First-principles data

Cs<sub>2</sub>YScSe<sub>4</sub> (P-3m1), (11-20) biaxial strain, ε = +2.4% / DFT (PBEsol) / energy relative to the unstrained cell: 8.252 meV/atom / mean in-plane stress, positive in tension: 1.855 GPa
W<sub>2</sub>SSe<sub>2</sub>Te (P3m1), +1.6% biaxial strain in (0001), no Poisson relaxation / r2SCAN+D3(BJ) / energy relative to the unstrained cell: 7.648 meV/atom / mean in-plane stress, positive in tension: 3.598 GPa
Ca<sub>2</sub>Ir<sub>2</sub>Al (Immm), uniaxial [001] strain of +1.5% / MACE-MPA-0 (machine-learned potential) / energy relative to the unstrained cell: 1.600 meV/atom / uniaxial stress, positive in tension: 1.622 GPa
Hf<sub>2</sub>Ti<sub>2</sub>In (Pmmm), (001) biaxial strain, ε = -2% / PET-OMAD-S (machine-learned potential) / energy relative to the unstrained cell: 6.648 meV/atom / mean in-plane stress, positive in tension: -2.668 GPa
Ba<sub>3</sub>SrMg<sub>2</sub>Si<sub>4</sub>O<sub>14</sub> (Cm), uniaxial [010] strain of +1% / rigid-ion Morse (force field) / energy relative to the unstrained cell: 0.478 meV/atom / uniaxial stress, positive in tension: 0.985 GPa
AgTlO<sub>2</sub> (R-3m), +3.6% biaxial strain in (11-20), no Poisson relaxation / SevenNet-l3i5 (machine-learned potential) / energy relative to the unstrained cell: 30.89 meV/atom / mean in-plane stress, positive in tension: 7.359 GPa
Rh<sub>2</sub>RuAl<sub>4</sub> (R3m), (0001) biaxial strain, ε = -1% / hybrid DFT (HSE06) / energy relative to the unstrained cell: 2.804 meV/atom / mean in-plane stress, positive in tension: -3.351 GPa
Pt3HgIn2 (P4/mmm), +3% biaxial strain in the (001) plane / PET-OMAD-S (machine-learned potential) / energy relative to the unstrained cell: 2.367 meV/atom / mean in-plane stress, positive in tension: 0.499 GPa
15R-ZnS (R3m), (0001) biaxial strain, ε = +4.5% / PET-MAD-S 1.6 (machine-learned potential) / energy relative to the unstrained cell: 35.53 meV/atom / mean in-plane stress, positive in tension: 6.084 GPa
Ca<sub>2</sub>H<sub>3</sub>Br (P-3m1), uniaxial [0001] strain of -0.8% / DFT (PBEsol) / energy relative to the unstrained cell: 0.239 meV/atom / uniaxial stress, positive in tension: -0.666 GPa
CuV<sub>2</sub>O<sub>6</sub> (P-1), +2% strain along [001], no Poisson relaxation / MACE-MPA-0+D3(BJ) (machine-learned potential) / energy relative to the unstrained cell: 1.509 meV/atom / uniaxial stress, positive in tension: 1.914 GPa
La2YCu3O6 (C2/m), +3% biaxial strain in the (001) plane / DFT (PBEsol) / energy relative to the unstrained cell: 9.819 meV/atom / mean in-plane stress, positive in tension: 3.285 GPa